First-principles data

Si on strained SiGe (ε = −1%); HSE06 with PBE spin-orbit shift and PBE potential alignment (remark: positive if it keeps its carrier in the second material); VBM offset: 0.304 eV; conduction-band offset ΔEc: -0.235 eV
Al2AsSb/GaIn3As4 heterostructure with a cation-first interface and −1% strain in GaIn3As4; our DFT code (r²SCAN) (remark: positive if it keeps its carrier in the second material); VBM offset: -0.0437 eV; conduction-band offset ΔEc: 0.778 eV
CdS on GaAs at +0% strain, anion first; our DFT code (r²SCAN) (remark: positive if it keeps its carrier in the second material); VBM offset: 0.756 eV; conduction-band offset ΔEc: -0.0923 eV
InAs on AlGaSb2 at −1% strain, cation first; VASP (PBE) (remark: positive if it keeps its carrier in the second material); VBM offset: 0.372 eV; conduction-band offset ΔEc: -1.01 eV
Al3InAsSb3 on AlGa3Sb4 at +0% strain, cation first; VASP (LAK) (remark: positive if it keeps its carrier in the second material); VBM offset: 0.317 eV; conduction-band offset ΔEc: -0.128 eV
Ga4PSb3/GaInAs2 heterostructure with a cation-first interface and +2.5% strain in GaInAs2; HSE06 with PBE spin-orbit shift and PBE potential alignment (remark: positive if it keeps its carrier in the second material); VBM offset: -0.305 eV; conduction-band offset ΔEc: 0.288 eV
GaIn3As4 on Ga3InAs2Sb2 at +0.8% strain, cation first; VASP (PBE) (remark: positive if it keeps its carrier in the second material); VBM offset: 0.354 eV; conduction-band offset ΔEc: -0.141 eV
AlGaPAs/Ga4PAs3 heterostructure with a cation-first interface and +0% strain in Ga4PAs3; our DFT code (PBE) (remark: positive if it keeps its carrier in the second material); VBM offset: 0.321 eV; conduction-band offset ΔEc: 0.153 eV
In2PAs/Al3GaSb4 heterostructure with a cation-first interface and −1% strain in Al3GaSb4; VASP (PBE) (remark: positive if it keeps its carrier in the second material); VBM offset: 0.392 eV; conduction-band offset ΔEc: -0.718 eV
CdS/GaIn3As4 heterostructure with a cation-first interface and +0% strain in GaIn3As4; our DFT code (r²SCAN) (remark: positive if it keeps its carrier in the second material); VBM offset: 1.27 eV; conduction-band offset ΔEc: 0.0362 eV
AlSb/AlGa3Sb4 heterostructure with a cation-first interface and −1.6% strain in AlGa3Sb4; VASP (PBE) (remark: positive if it keeps its carrier in the second material); VBM offset: 0.258 eV; conduction-band offset ΔEc: 0.375 eV
AlGaP2 on Si at +1.25% strain, cation first; our DFT code (r²SCAN) (remark: positive if it keeps its carrier in the second material); VBM offset: 1.15 eV; conduction-band offset ΔEc: 0.0892 eV
GaInP2/GaAs heterostructure with a cation-first interface and +0.9% strain in GaAs; VASP (LAK) (remark: positive if it keeps its carrier in the second material); VBM offset: 0.386 eV; conduction-band offset ΔEc: 0.212 eV
Si3Ge on silicon strained by +1.4% in the presence of aluminum–phosphorus pairs; VASP (PBE) (remark: positive if it keeps its carrier in the second material); VBM offset: 0.562 eV; conduction-band offset ΔEc: -0.541 eV
AlGaAs2/GaAs heterostructure with a cation-first interface and +0% strain in GaAs; VASP (LAK) (remark: positive if it keeps its carrier in the second material); VBM offset: 0.300 eV; conduction-band offset ΔEc: 0.0828 eV
Ga2In2AsSb3/InAs heterostructure with a cation-first interface and −0.5% strain in InAs; HSE06 with PBE spin-orbit shift and PBE potential alignment (remark: positive if it keeps its carrier in the second material); VBM offset: -0.554 eV; conduction-band offset ΔEc: 0.377 eV